Sc2SbSe (space group P-6m2), arsenic atom occupying an antimony lattice site, substituted fraction x = 1/12 by SevenNet-0 (machine-learned potential) => substitution energy -0.55 eV